| compound | case | functional | remark | result |
|---|---|---|---|---|
| Ga–P hydrolysis (cluster: Ga(OH)2(H2O)-PH2, model for: GaP, reagent and solvent: water) | 1 further explicit water, in pure water, hydrolysis | PBE0-D3(BJ)/SMD//B3LYP-D4 | this method missed its lab check; includes the metal's uptake of water; the metal may hold too few waters | Gibbs energy change ΔG for forming the prereaction complex from the separated reactants at 25 °C -5.3 kJ mol⁻¹; Gibbs energy of the first transition state relative to the separated reactants (3 H transfers, 25 °C) 54.8 kJ/mol; Gibbs free energy of the intermediate (bond intact, no new ligand other than water on the metal) relative to the separated reactants at 25 °C 15.5 kJ mol⁻¹; Gibbs energy of the second transition state relative to the separated reactants (Ga-O forms and Ga-P breaks, 25 °C) 55.9 kJ/mol; ΔG of the product complex vs. separated reactants (25 °C) 6.9 kJ mol⁻¹ |
| aqueous cleavage of the Ti-N bond of Ti(NH2)3-NHTi(NH2)3 (a cluster model of a nitrogen-rich nitride of Ti) by HF with H3O⁺ | 3 further explicit waters, etchant at 1 mol/L, its parts already together, a path on which the metal first binds the new group | ωB97M-V/SMD//B3LYP-D4 | this method missed its lab check; includes the metal's uptake of water; the metal may hold too few waters; forms with a further bridge, which can be much lower, were left out | Gibbs energy change ΔG for forming the prereaction complex from the separated reactants at 25 °C -531.0 kJ mol⁻¹; activation free energy from the separated reactants to the first transition state (Ti–F bond formation) at 25 °C -502.2 kJ mol⁻¹; free energy of intermediate 1 (bond not yet cleaved, new ligand other than water bound to the metal) at 25 °C with respect to the separated reactants -577.7 kJ mol⁻¹; free energy of the second transition state (2 hydrogen transfers) with respect to the isolated reactants at 25 °C -461.8 kJ mol⁻¹; relative Gibbs energy ΔG of INT2 (bond uncleaved, incoming non-water group bound to the metal, 25 °C, separated reactants as zero) -512.1 kJ mol⁻¹; ΔG of the product complex vs. separated reactants (25 °C) -615.0 kJ mol⁻¹ |
| Si-N bond breaking in silicon nitride (modeled by the cluster Si(NH2)3-NH2) by an aqueous F⁻/NH4⁺ etchant | 3 further explicit waters, etchant at 1 mol/L, its parts already together, associative path | LC-ωPBE-D3(BJ)/SMD//B3LYP-D4 | this method missed its lab check | Gibbs energy change ΔG for forming the prereaction complex from the separated reactants at 25 °C 17.3 kJ mol⁻¹; activation free energy from the separated reactants to the first transition state (Si–F bond formation) at 25 °C 41.2 kJ mol⁻¹; Gibbs free energy at 25 °C of adduct intermediate Int1 referenced to the infinitely separated reactants -11.4 kJ mol⁻¹; ΔG of the second intermediate vs. separated reactants (adduct, 25 °C) -10.3 kJ mol⁻¹; relative free energy of TS2 at 25 °C (Si-N cleavage, separated reactants taken as zero) 8.7 kJ mol⁻¹; ΔG of the product complex vs. separated reactants (25 °C) -47.7 kJ mol⁻¹ |
| aqueous cleavage of the Si-O bond of Si(OH)2-O in the ring Si(OH)2O(SiH2O)4 (a cluster model of SiO2) by HF | 3 further explicit waters, etchant at 1 mol/L, associative path | ωB97M-V/C-PCM//B3LYP-D4 | this method missed its lab check | Gibbs energy change ΔG for forming the prereaction complex from the separated reactants at 25 °C 18.3 kJ mol⁻¹; first transition-state free energy with respect to infinitely separated reactants (silicon–fluorine bond formation and hydrogen transfer, 25 °C) 55.4 kJ mol⁻¹; Gibbs free energy of the intermediate (adduct) relative to the separated reactants at 25 °C 44.8 kJ mol⁻¹; G_rel of transition state 2 (H transfer and Si–O bond rupture, 25 °C, zero at the isolated reactants) 49.4 kJ mol⁻¹; ΔG of the product complex vs. separated reactants (25 °C) 7.1 kJ mol⁻¹ |